First-principles data

According to r2SCAN+rVV10, cubic BaF2 (Fm-3m) has a lowest optical-branch frequency at the BZ center (negative for an imaginary mode) of 194.4 1/cm.
As measured, LiI (Fm-3m) has a density of 4.08 g/cm³ (298 K, Eu-activated) and a = 6 Å (rock salt, X-ray diffraction). At the PBEsol level, NaCl-type lithium iodide shows a volumetric mass density of 4.324 g/cm³, a mean nearest-neighbor separation of 2.951 Å, a lattice parameter a of 5.902 Å and an avg. NN distance at the Li site (6 neighbors) of 2.951 Å.